Calculated properties

## β-InGaO3
r2SCAN+rVV10 results
minimum optical vibrational frequency: 70 cm⁻¹
highest Γ-point phonon frequency including LO–TO splitting: 782 cm⁻¹
summed width of the hyperbolic frequency windows: 427 cm⁻¹

## tetragonal lead tin tetrafluoride
r²SCAN results
r2SCAN-calculated ε_inf: 3.70